Calculated properties

Formula  Symmetry  System  Theory  Remark  Result
amorphous In-Ga-Zn oxide (In:Ga:Zn = 1:3:2)  -  Zn atom (bonded to 4 O; 3.41 Å from the defect) at interstitial H (charge +1; as a hydroxyl; nearest metals Ga at 2.5 Å, Ga at 2.5 Å, Ga at 3.3 Å, Zn at 3.4 Å and Ga at 3.5 Å)  DFT (r2SCAN)  not checked against measurements; a learned potential made the glass; without the cell's charged background, about 0.2 eV higher per unit of positive charge; with the core hole its sign may differ  initial-state Zn 1s core-level binding energy shift relative to the Zn average in the defect-free film 0.02 eV; ΔE$_B$(Zn 1s, initial state) with respect to the same site in the defect-free cell 0.25 eV
wurtzite GaN  P63mc  Cd on Ga's site, charge 0, spin 1/2, about Cs symmetry, nucleus: N with 3 Ga at 1.90 to 1.92 Å and 1 Cd at 2.14 Å, 3.56 Å from the atom with the most spin, mean of 2 alike  hybrid DFT (HSE06)  -  smallest-magnitude principal value of the ¹⁴N hyperfine tensor -1.24 MHz; principal component of A(¹⁴N) with the second-largest magnitude -1.29 MHz; ¹⁴N hyperfine A-tensor eigenvalue with the largest absolute value 7.66 MHz; core polarisation term of the ¹⁴N isotropic HFCC -2.95 MHz